{"compound": "LaIrCoSi2 (lanthanum iridium cobalt silicide)", "space_group": "I-4m2, No. 119", "system": "neutral vacant Co site, 25-atom supercell", "method": "HSE", "electronic DOS in a window of about ±0.4 eV centered on the Fermi energy [states/eV per atom]": 0.312}